First-principles data

At the SevenNet-0+D3(BJ) (machine-learned potential) level, Ga2BP3 (space group #6) shows an isotropic shear modulus μ (Hill approximation) of 33.36 GPa, a Hill-averaged Young's modulus of 89.24 GPa, a ν_VRH of 0.338, an empirically predicted hardness HV of 5.037 GPa, a vL (polycrystal) of 5.820 km s⁻¹ and a polycrystalline shear wave velocity of 2.882 km s⁻¹.